Task: estimate the r²SCAN+rVV10 result for the band of the C-C stretch of CH3 bonded to C (mixed with the rock of CH3 bonded to C; the higher in wavenumber of 2 such; one mode per cell) at the reacting site after the step O-HfCl3* + iPrOH → O-HfCl2(OiPr)* + HCl (earlier: HfCl4 binds at O-H and loses Cl as HCl) on α-cristobalite SiO<sub>2</sub>(101) surface with 4.9 single silanol groups per nm² (slab model with a cell area of 1.6 nm²) (remark: the product may have lower forms).
Answer: average interatomic distance in the bonds that stretch 1.517 Å, Cartesian interatomic force constant along the bond 18.4 eV/Å² and share of the assigned vibration in the band 59 %

Task: estimate the DFT (PBEsol) result for the band of the antisymmetric Mo-O stretch of O bonded to two Hf and Mo (mixed with the skeletal bend at Hf bonded to seven O; skeletal bend at Mo bonded to five O; the higher in wavenumber of 2 such; one mode per cell) at the reacting site after the step O-H* + O-MoO2Cl* → (O)2MoO2* + HCl (earlier: MoO2Cl2 binds at O-H and loses Cl as HCl) on hydroxylated m-HfO<sub>2</sub>(001) surface at a bridging OH coverage of 7.6 nm⁻² (slab model with a cell area of 1.1 nm²) (remark: the product may have lower forms).
Answer: average interatomic distance in the bonds that stretch 1.935 Å

Task: estimate the rev-vdW-DF2 result for the band of the C-H stretch of CH bonded to two C and Ru (10 modes per cell) at the reacting site after the step RuCp2 → Ru(C5H5)* + C5H5* on Ru(0001), with a quarter layer of O in hcp hollows (2×2) (1.0 nm² cell) (remark: another conformer than in r2SCAN+rVV10; the product may have lower forms).
Answer: average interatomic distance in the bonds that stretch 1.090 Å

Task: estimate the rev-vdW-DF2 result for the band of the Si-N stretch of NH2 bonded to Si (3 modes per cell) at the reacting site before the step N-H* + Si(nPr)(OMe)3 → N-Si(nPr)(OMe)2* + MeOH on NH<sub>2</sub>/NH-terminated β-Si<sub>3</sub>N<sub>4</sub>(0001) (6.0 NH<sub>2</sub> nm⁻², 6.0 NH nm⁻²) (slab model with a cell area of 1.5 nm²).
Answer: average interatomic distance in the bonds that stretch 1.741 Å

Q: What does DFT (PBEsol) give for the band of the symmetric B-H stretch of BH2 bonded to B (one mode per cell) at the reacting site after the step Si-H* + B2H6 → Si-B2H5* + H2 on Si(100)-(2×1), with one H on each dimer atom (1.2 nm² cell) (remark: the product may have lower forms)?
A: The average interatomic distance in the bonds that stretch is 1.203 Å.

Task: estimate the rev-vdW-DF2 result for the band of the C-C stretch of C bonded to two C and two Mo (mixed with the bend of CH bonded to two C and two Mo; C-C stretch of CH bonded to two C and Mo; one mode per cell) at the reacting site after the step C5H5* → C5H4* + H* (earlier: Cp is adsorbed alone) on clean Mo(110) (slab model with a cell area of 1.1 nm²) (remark: the product may have lower forms).
Answer: average interatomic distance in the bonds that stretch 1.453 Å

Q: What does r²SCAN+rVV10 give for the band of the symmetric W-O stretch of O bonded to Mo and three W (one mode per cell) at the reacting site after the step MoO2Cl* → MoO2* + Cl* (earlier: MoO2Cl2 dissociates at its bond to Cl) on clean W(110) (slab model with a cell area of 1.1 nm²) (remark: other bonds also changed, which the equation doesn't show; the product may have lower forms)?
A: The average interatomic distance in the bonds that stretch is 2.149 Å and the Cartesian interatomic force constant along the bond is 6.5 eV/Å².

Q: What does rev-vdW-DF2 give for the band of the Mo-S stretch of S bonded to Ge and Mo (one mode per cell) at the reacting site after the step S-H* + MoO2Cl2 → S-MoO2Cl* + HCl on germanium (100)-(2×1) surface with one SH group and one hydrogen atom per dimer and the groups lined up on one side of the row (slab model with a cell area of 1.3 nm²) (remark: the product may have lower forms)?
A: The average interatomic distance in the bonds that stretch is 2.268 Å.